When the reaction Ge-S + H2O → Ge-OH + H-S of one molecule with one Ge-S bond in vitreous GeS2 (in the activated complex for reaction at Ge in 4-fold S coordination, cleaving a typical 2.26 Å bond to S that links 2 Ge at an angle of 82°) is calculated with r2SCAN+rVV10 (remark: a learned potential made the glass), the net Bader charge of the germanium atom under attack is 1.56 e, the q_Bader(leaving S) is -0.85 e, the atoms-in-molecules (AIM) net charge of the molecule's oxygen is -1.25 e and the net Bader charge on the transferring H is 0.64 e.